Calculated properties

Q: What does RPBE//rev-vdW-DF2 give for the reaction 4 HfCpCl3(g) + 4 SiH2I2(g) → HfSi2(s) + 3 HfCl4(g) + 2 SiI4(g) + 10 C2H2(g) + 4 H2(g) (remark: this method missed its lab check, putting depositions too far uphill)?
A: The E_elec(products) − E_elec(reactants) is 22.37 eV, the reaction free energy ΔG(T = 200 °C, pi = 1 bar for each gas) is 13.54 eV, the reaction free energy ΔG(T = 300 °C, pi = 1 bar for each gas) is 11.94 eV and the reaction free energy ΔG(T = 400 °C, pi = 1 bar for each gas) is 10.31 eV.

Q: What does PBEsol on HSE06 geometries give for a nearest-neighbor Si_Zr–Ti_Zr pair in monoclinic ZrO2 [No. 14] (charge -1, spin 1/2, about C1 symmetry, nucleus: O with 1 Ti at 2.12 Å and 3 Zr at 2.14 to 2.26 Å, 2.12 Å from the atom with the most spin)?
A: The ¹⁷O A_iso is 3.44 MHz, the A_dip(¹⁷O) (A∥ = A_iso + 2A_dip) is -2.43 MHz, the eQV_zz/h at the ¹⁷O nucleus is -0.89 MHz and the net unpaired spin inside the atomic Voronoi polyhedron is 0.019 electrons.

Q: What does DLPNO-CCSD(T)/CBS//B3LYP-D4 plus ωB97M-V/SMD solvation give for the aqueous reaction HF + SiH2(NH2)(SiH3) → SiH2F(NH2) + SiH4 (undissociated molecules at 1 mol/L in pure water, no explicit solvent) (remark: checked against only a few measurements; the continuum hydrates HF too weakly)?
A: The ΔG of reaction (25 °C) is -150.2 kJ mol⁻¹.

Task: estimate the RPBE//rev-vdW-DF2 result for SiHCl2 on Si-terminated tetragonal MoSi2(112) with 6.5 preadsorbed Br atoms per nm² (1.24 nm² cell) (remark: the same calculation in rev-vdW-DF2 missed its lab check on clean surfaces; the surface itself rearranges; the layer rearranges into a higher form than its reference, and a lower one may exist; an adsorbed state may be short-lived; the layer has a lower arrangement that the search missed).
Answer: change in adsorbate binding energy from the clean surface (positive = weakened, negative = strengthened) 1.89 eV

Q: What does LAK on r2SCAN geometries give for a Zn atom (bonded to 5 O; 3.84 Å from the defect) at an O vacancy holding one H (charge +1; as H on metal; the missing O was bonded to 2 Ga and 2 Zn; nearest metals Zn at 1.7 Å, Ga at 1.9 Å, Ga at 2.3 Å, Zn at 2.4 Å and Ga at 3.4 Å) in a-InGaZnO (In:Ga:Zn = 1:3:2) (remark: such values missed their lab check; a learned potential made the glass)?
A: The ⁶⁷Zn quadrupolar coupling constant C_Q is -9.2 MHz.

Task: estimate the PBEsol on r2SCAN geometries result for silicon diffusing by the vacancy mechanism in ZrC [No. 225] (on C's site, paired with a vacancy of C) (remark: the same calculation in r2SCAN missed its lab check).
Answer: Q at fixed vacancy concentration 2.44 eV

Task: estimate the G0W0 from r2SCAN + r2SCAN relaxation energies result for Rh on Al's site in YAG (Y3Al5O12) [Ia-3d] (on the 16a site with 6 O neighbours at a mean 1.92 Å) (remark: less sure for a partly filled d or f shell; the host's gap may be too narrow; not converged with the cell's size; not checked against measurements).
Answer: (+1/0) defect level above the top of the valence band 2.48 eV and (0/−1) defect level above the top of the valence band 5.61 eV

Q: What does r2SCAN+rVV10//rev-vdW-DF2 give for EtCpH* → EtCp* + H* on the Ir(100) surface (EtCpH: 1-ethylcyclopentadiene) (remark: the same calculation in rev-vdW-DF2 missed its lab check)?
A: The reaction barrier measured from the adsorbed reactant is 0.28 eV and the transition-state energy relative to the gas-phase reactant is -3.29 eV.

Q: What does HSE06 on r2SCAN geometries give for an Ni atom dissolved interstitially in amorphous In2O3 (charge +3, mean over cells) (remark: not checked against measurements; a learned potential made the glass; a lower path may be missing)?
A: The activation barrier for moving 10 Å from the ground-state site is 2.87 eV.

Q: What does GGA-PBEsol give for diffusion of the pair of substitutional Cl and a vacancy on Ni sites along the Σ7 (321)[-111] symmetric tilt grain boundary in CsCl-type NiAl (remark: not checked against measurements)?
A: The segregation energy relative to the same defect in bulk NiAl (negative = favourable) is -1.62 eV.

Task: estimate the transition-state theory on PBEsol with r2SCAN+rVV10's prefactor result for isolated Au_ad on Cu(110) (biaxial tension, ε = 1.5%) (remark: not checked against measurements).
Answer: per-path rate constant for hopping in the lowest-barrier direction at 25 °C 220000 s⁻¹, per-path rate constant for hopping in the lowest-barrier direction at 100 °C 5.2e+06 s⁻¹, per-path rate constant for hopping in the lowest-barrier direction at 250 °C 1.9e+08 s⁻¹ and per-path rate constant for hopping in the lowest-barrier direction at 400 °C 1.4e+09 s⁻¹

Task: estimate the TASK result for nitrogen substituting for oxygen near the interface of amorphous Al2O3 on amorphous InGaZnO4 (0.4 Å into the amorphous Al2O3 from interface 2, at a site bonded to 2 Al + 2 In) (remark: one site in one model; a metastable level in HSE06; the glass itself may hold the carrier; includes a wider rearrangement of the stack; the same calculation in HSE06 missed its lab check).
Answer: +2/+1 trap level above the valence band edge of amorphous InGaZnO4 0.48 eV

Task: estimate the PBEsol + Landauer transport result for Ag at the Σ7 (321)[-111] symmetric tilt grain boundary in fcc Rh (substituting for Rh, 1.23 solute atoms per nm²) (remark: the same calculation in r2SCAN missed its lab check on pure metals' clean boundaries; may not be converged).
Answer: increase in resistance-area product over the clean boundary 0.008 fΩ m², ASR (area-specific resistance) 0.515 fΩ m², mean electron reflectance 54.2 % and G/A (Landauer) 1.052 ×10¹⁵ S/m²

Q: What does r2SCAN on HSE06 geometries give for F on O's site next to Ga on Al's site in θ-Al2O3 [C2/m] (charge 0, spin 1/2, on the Al site with 4 O at a mean 1.77 Å and the O site with 3 Al at a mean 1.83 Å, about Cs symmetry, nucleus: O with 3 Al at 1.73 to 1.88 Å, 4.11 Å from the atom with the most spin) (remark: this charge is never the stable one; in a test radical the isotropic part was over 25% off the all-electron value)?
A: The ¹⁷O A_iso is -11.0 MHz and the A_dip(¹⁷O) (A∥ = A_iso + 2A_dip) is -0.71 MHz.

Q: What does r2SCAN+rVV10//rev-vdW-DF2 give for the reaction MoH2Cp2* + O* → MoH2(Cp)* + cyclo[CH(O)CHCHCHCH]* on Mo(321) precovered with 10.8 O per nm² (1.67 nm² cell) (remark: the same calculation in rev-vdW-DF2 missed its lab check on clean surfaces' barriers; an adsorbate's ring lies on the surface, and has nearly left its metal; an adsorbed state may be short-lived; it may split as it lands; the barrier may be far too high, as the path may not begin at the reactant's lowest pose; the layer rearranges into a higher form than its reference, and a lower one may exist; the barrier may be too low, as DFT didn't follow the whole path; DFT didn't follow the whole path)?
A: The activation barrier with respect to the separately adsorbed reactants is 3.10 eV.

Q: What does DD-RSH-CAM give for the C_S defect in stibnite Sb2S3 [No. 62] (on the 4c site with 3 Sb neighbours at a mean 2.72 Å)?
A: The nearest-neighbour C–S distance, charge state +6 is 1.63 Å, the magnitude of the C displacement from its lattice site for defect charge +6 is 2.69 Å, the nearest-neighbour C–S distance, charge state +2 is 1.78 Å, the magnitude of the C displacement from its lattice site for defect charge +2 is 2.90 Å, the nearest-neighbour C–S distance, charge state 0 is 1.80 Å and the magnitude of the C displacement from its lattice site for defect charge 0 is 1.24 Å.

Q: What does r2SCAN ΔSCF on r2SCAN+rVV10 geometries give for an N atom (in a molecule with no bond to the surface; bonded to 3 C; one of 2 alike) of intact adsorbed 1,3-dimethylimidazol-2-ylidene on Si(100)-(2×1) with every dimer capped by one OH and one H, the OH groups aligned on one side of the row (coverage 0.85 per nm²) (remark: not checked against measurements; the surface is metastable, as it has a lower form; at best metastable, as a reacted form is lower)?
A: The initial-state part of the N 1s shift (relative to N bonded to 3 C in gaseous IMe) is 1.51 eV.

Q: What does rev-vdW-DF2 give for the surface reaction SiH2Cl2* → SiHCl2* + H* over MnP-structured RhSi(011), Si-terminated, axes b < a < c, with a preadsorbed Cl density of 8.8 per nm² (1.58 nm² cell) (remark: this method missed its lab check on clean surfaces' barriers)?
A: The reaction barrier measured from the adsorbed reactant is 0.80 eV and the transition-state energy relative to the gas-phase reactant is 0.48 eV.

Task: estimate the r2SCAN+rVV10 result for SiHCl3/r-SnO2(110) (clean) (coverage 0.78 per nm², intact) (remark: at best metastable, as a reacted form is lower in r2SCAN+rVV10).
Answer: d_min(Cl_ads-Sn_surf) 2.84 Å, largest change in Si-Cl bond length on adsorption 0.043 Å and largest change in Si-H bond length on adsorption -0.009 Å

Task: estimate the HSE06 on r2SCAN geometries result for an O atom (bonded to 2 Ga and 1 Zn; 3.19 Å from the defect) at an O vacancy (charge +2; the missing O was bonded to 1 In and 2 Ga; nearest metals Ga at 2.1 Å, Ga at 2.3 Å, In at 3.2 Å, In at 3.4 Å and Ga at 3.5 Å) in a-InGaZnO (In:Ga:Zn = 1:2:1) (remark: such values missed their lab check; a learned potential made the glass; the structure isn't a minimum in HSE06; includes a lasting rearrangement of the glass).
Answer: ¹⁷O NMR quadrupolar coupling parameter C_Q 6.22 MHz

Task: estimate the CCSD(T)//ωB97X-D3(BJ) result for the gas-phase ligand exchange BBr3 + SiCl4 → BBr2Cl + SiBrCl3 (remark: not checked against measurements).
Answer: ΔH_rxn at 298 K -2.1 kJ mol⁻¹

Q: What does r2SCAN on r2SCAN+rVV10 geometries give for intact adsorbed EtOH on clean hexagonal 4H-SiC(11-20) (coverage 0.93 per nm²) (remark: at best metastable, as a reacted form is lower)?
A: The adsorbate-induced vacuum level shift relative to the adsorbate-free surface is -0.91 eV.

Q: What does RPBE ΔSCF on r2SCAN+rVV10 geometries give for a C atom (bonded to H, 2 C and Hf; one of 5 alike) of intact adsorbed HfCp2Cl2 on adsorbate-free Ru (0001) facet (coverage 0.99 per nm²) (remark: its lab check passed, but had no case like this; partly dissociated, with a bond stretched by over 18%)?
A: The binding energy of the C 1s photoemission line (zero at the Fermi level, calibrated using one measured line) is 284.42 eV.

Q: What does ωB97M-V/SMD//B3LYP-D4 give for the formation of H2SO4 and SiH(OH)(GeH3)(OGeH3) from S(O)2(OH)(OOH) and SiH(OH)(GeH3)2 in aqueous solution (undissociated molecules at 1 mol/L in pure water, no explicit solvent) (remark: checked against only a few measurements)?
A: The ΔG of reaction (25 °C) is -477.8 kJ mol⁻¹ and the reaction energy (electronic, no ZPE or thermal corrections) is -481.6 kJ mol⁻¹.